Compound & System & Functional & Closest approach of the molecule's O to any surface Mo atom [Å] & min. d(Mo···Mo) between adsorbate and surface [Å] & Precursor Mo height relative to the top of the undisturbed layer (highest heavy atom) [Å] & net Bader charge on the adsorbed molecule [e] \\
\hline
bare Mo(110) slab & MoO2Br2 adsorbed on a full inhibitor layer of (dimethylamino)trimethylsilane (bound by SiMe3(NMe2) → SiC5H14N* + ½ H2; 2.0 per nm²), less one molecule per cell,, cell footprint 1.54 nm² & r²SCAN+rVV10 & 2.04 & 2.30 & -2.9 & -2.47 \\